{"formula": "monoclinic HfO2", "case": "W atom occupying a Hf lattice site paired with a La atom occupying a Hf lattice site (W_Hf–La_Hf), charge -1, spin 1, about C1 symmetry, nucleus: Hf with 7 O at 1.98 to 2.35 Å, 3.46 Å from the atom with the most spin", "xc": "hybrid DFT (HSE06)", "N↑ − N↓ in the atom's Voronoi cell [electrons]": 0.012, "d-orbital spin population in the atom's PAW sphere [electrons]": 0.012}
{"formula": "4H-SiC", "case": "Ge atom occupying a Si lattice site paired with a Be atom occupying a Si lattice site (Ge_Si–Be_Si), 4H polytype, charge -1, spin 1/2, on the hexagonal site of Si and the hexagonal site of Si, about C1 symmetry, nucleus: C with 3 Si at 1.85 to 1.86 Å, with the most spin", "xc": "r2SCAN on HSE06 geometries", "N↑ − N↓ in the atom's Voronoi cell [electrons]": 0.521}